Computed values

| formula | symmetry | method | result |
|---|---|---|---|
| LiTeO2Br | P21/m | r2SCAN+rVV10 | electron effective mass parallel to the layers 0.75 mₑ; m_e* (DOS) 4.8 mₑ; conduction band effective density of states N_c at 300 K 2.6e+20 cm^-3; energy difference between the first and second conduction bands 0.85 eV; hole effective mass 1.2 mₑ; in-plane hole effective mass m*_h,∥ 0.94 mₑ |
| NdYI6 | C2 | r2SCAN+rVV10 | electron effective mass parallel to the layers 0.79 mₑ; m_e* (DOS) 1.1 mₑ; conduction band effective density of states N_c at 300 K 3e+19 cm^-3; energy difference between the first and second conduction bands 0.20 eV; hole effective mass 1.3 mₑ; in-plane hole effective mass m*_h,∥ 2.7 mₑ |
| ZnSeO3 | C2/m | r2SCAN+rVV10 | electron effective mass parallel to the layers 0.78 mₑ; m_e* (DOS) 0.95 mₑ; conduction band effective density of states N_c at 300 K 2.3e+19 cm^-3; energy difference between the first and second conduction bands 0.80 eV; hole effective mass 2.1 mₑ; in-plane hole effective mass m*_h,∥ 2.2 mₑ |
| C2H6CsF2Ga | C2/c | r2SCAN+rVV10 | electron effective mass parallel to the layers 0.57 mₑ; m_e* (DOS) 0.55 mₑ; conduction band effective density of states N_c at 300 K 1e+19 cm^-3; energy difference between the first and second conduction bands 1.33 eV; hole effective mass 9.2 mₑ; in-plane hole effective mass m*_h,∥ 12 mₑ |
| RbBr·H2O | Pmma | r2SCAN+rVV10 | electron effective mass parallel to the layers 0.46 mₑ; m_e* (DOS) 0.45 mₑ; conduction band effective density of states N_c at 300 K 7.5e+18 cm^-3; energy difference between the first and second conduction bands 1.68 eV; hole effective mass 4.3 mₑ; in-plane hole effective mass m*_h,∥ 3.4 mₑ |
| VI2Br | C2/m | r2SCAN+U+rVV10 | electron effective mass parallel to the layers 2.5 mₑ; m_e* (DOS) 2.0 mₑ; conduction band effective density of states N_c at 300 K 7.2e+19 cm^-3; energy distance to the next-lowest conduction band with the same spin orientation 0.12 eV; energy separation to the opposite-spin conduction band minimum 1.29 eV; hole effective mass 0.86 mₑ |
| CrVO2Br2 | Pmm2 | r2SCAN+U+rVV10 | electron effective mass parallel to the layers 3.1 mₑ; m_e* (DOS) 4.0 mₑ; conduction band effective density of states N_c at 300 K 2e+20 cm^-3; energy distance to the next-lowest conduction band with the same spin orientation 0.87 eV; energy separation to the opposite-spin conduction band minimum 1.30 eV; hole effective mass 3.1 mₑ |
| CmSeI | Pmmn | r2SCAN+rVV10 | electron effective mass parallel to the layers 3.1 mₑ; m_e* (DOS) 7.7 mₑ; conduction band effective density of states N_c at 300 K 5.4e+20 cm^-3; energy distance to the next-lowest conduction band with the same spin orientation 0.00 eV; hole effective mass 0.69 mₑ; in-plane hole effective mass m*_h,∥ 0.49 mₑ |
| C8H6Br2Cu2N4 | P21/c | r2SCAN+rVV10 | electron effective mass parallel to the layers 4.2 mₑ; m_e* (DOS) 6.5 mₑ; conduction band effective density of states N_c at 300 K 4.2e+20 cm^-3; energy difference between the first and second conduction bands 0.00 eV; hole effective mass 17 mₑ; in-plane hole effective mass m*_h,∥ 14 mₑ |
| InSeBr (indium selenide bromide) | C2/m | r2SCAN+rVV10 | electron effective mass parallel to the layers 0.23 mₑ; m_e* (DOS) 0.23 mₑ; conduction band effective density of states N_c at 300 K 2.7e+18 cm^-3; energy difference between the first and second conduction bands 0.21 eV; hole effective mass 0.92 mₑ; in-plane hole effective mass m*_h,∥ 2.0 mₑ |
| HfZrSe4 | C2/m | r2SCAN+rVV10 | electron effective mass parallel to the layers 0.35 mₑ; m_e* (DOS) 1.2 mₑ; conduction band effective density of states N_c at 300 K 3.2e+19 cm^-3; energy difference between the first and second conduction bands 0.23 eV; hole effective mass 0.36 mₑ; in-plane hole effective mass m*_h,∥ 0.26 mₑ |
| PdHfSe2 | P2_1/c | r2SCAN+rVV10 | electron effective mass parallel to the layers 0.76 mₑ; m_e* (DOS) 1.9 mₑ; conduction band effective density of states N_c at 300 K 6.7e+19 cm^-3; energy difference between the first and second conduction bands 0.27 eV; hole effective mass 0.63 mₑ; in-plane hole effective mass m*_h,∥ 0.63 mₑ |
| TlNbOI4 | C2 | r2SCAN+rVV10 | electron effective mass parallel to the layers 0.49 mₑ; m_e* (DOS) 2.4 mₑ; conduction band effective density of states N_c at 300 K 9.2e+19 cm^-3; energy difference between the first and second conduction bands 2.12 eV; hole effective mass 0.64 mₑ; in-plane hole effective mass m*_h,∥ 0.55 mₑ |
| KNpI6 | C2/m | r2SCAN+rVV10 | electron effective mass parallel to the layers 12 mₑ; m_e* (DOS) 3.9 mₑ; conduction band effective density of states N_c at 300 K 1.9e+20 cm^-3; energy distance to the next-lowest conduction band with the same spin orientation 0.02 eV; hole effective mass 1.4 mₑ; in-plane hole effective mass m*_h,∥ 3.1 mₑ |
| BaAu2F12 | P1 | r2SCAN+rVV10 | electron effective mass parallel to the layers 5.7 mₑ; m_e* (DOS) 6.1 mₑ; conduction band effective density of states N_c at 300 K 3.8e+20 cm^-3; energy difference between the first and second conduction bands 0.07 eV; hole effective mass 8.6 mₑ; in-plane hole effective mass m*_h,∥ 9.2 mₑ |
| C5H4MnN2O5 | P21 | r2SCAN+rVV10 | electron effective mass parallel to the layers 7.8 mₑ; m_e* (DOS) 9.2 mₑ; conduction band effective density of states N_c at 300 K 6.9e+20 cm^-3; energy distance to the next-lowest conduction band with the same spin orientation 0.04 eV; m_h* (DOS) 22 mₑ; effective DOS N_v (T = 300 K) 2.6e+21 cm^-3 |
| V2O3(SeO3)2 | P2_1/c | r2SCAN+rVV10 | electron effective mass parallel to the layers 4.6 mₑ; m_e* (DOS) 5.3 mₑ; conduction band effective density of states N_c at 300 K 3.1e+20 cm^-3; energy difference between the first and second conduction bands 0.00 eV; hole effective mass 4.1 mₑ; in-plane hole effective mass m*_h,∥ 3.8 mₑ |
| Y2BiGaS6 | P2_1/m | r2SCAN+rVV10 | electron effective mass parallel to the layers 0.50 mₑ; m_e* (DOS) 1.3 mₑ; conduction band effective density of states N_c at 300 K 3.6e+19 cm^-3; energy difference between the first and second conduction bands 0.09 eV; hole effective mass 1.9 mₑ; in-plane hole effective mass m*_h,∥ 1.6 mₑ |
| CaTeO3 (calcium tellurite) | Pca2_1 | r2SCAN+rVV10 | electron effective mass parallel to the layers 2.4 mₑ; m_e* (DOS) 2.1 mₑ; conduction band effective density of states N_c at 300 K 7.6e+19 cm^-3; energy difference between the first and second conduction bands 0.03 eV; hole effective mass 2.9 mₑ; in-plane hole effective mass m*_h,∥ 4.2 mₑ |
| CrVS4 | C2 | r2SCAN+rVV10 | electron effective mass parallel to the layers 2.0 mₑ; m_e* (DOS) 6.5 mₑ; conduction band effective density of states N_c at 300 K 4.2e+20 cm^-3; energy distance to the next-lowest conduction band with the same spin orientation 0.06 eV; energy separation to the opposite-spin conduction band minimum 0.04 eV; hole effective mass 1.3 mₑ |
| SiSe2 (silicon diselenide) | P2_1/c | r2SCAN+rVV10 | electron effective mass parallel to the layers 1.4 mₑ; m_e* (DOS) 2.1 mₑ; conduction band effective density of states N_c at 300 K 7.8e+19 cm^-3; energy difference between the first and second conduction bands 0.00 eV; hole effective mass 4.4 mₑ; in-plane hole effective mass m*_h,∥ 3.9 mₑ |
| NaFe2(SO3)2(OH)·H2O | P-1 | r2SCAN+U+rVV10 | electron effective mass parallel to the layers 3.5 mₑ; m_e* (DOS) 6.2 mₑ; conduction band effective density of states N_c at 300 K 3.9e+20 cm^-3; energy distance to the next-lowest conduction band with the same spin orientation 0.11 eV; energy separation to the opposite-spin conduction band minimum 0.40 eV; hole effective mass 26 mₑ |
| UIBr2 | Cmcm | r2SCAN+rVV10 | electron effective mass parallel to the layers 0.42 mₑ; m_e* (DOS) 0.42 mₑ; conduction band effective density of states N_c at 300 K 6.8e+18 cm^-3; energy distance to the next-lowest conduction band with the same spin orientation 0.34 eV; energy separation to the opposite-spin conduction band minimum 0.61 eV; hole effective mass 2.0 mₑ |
| NiBSe3 | C2/m | r2SCAN+rVV10 | electron effective mass parallel to the layers 0.38 mₑ; m_e* (DOS) 1.6 mₑ; conduction band effective density of states N_c at 300 K 4.9e+19 cm^-3; energy difference between the first and second conduction bands 0.40 eV; hole effective mass 0.59 mₑ; in-plane hole effective mass m*_h,∥ 0.41 mₑ |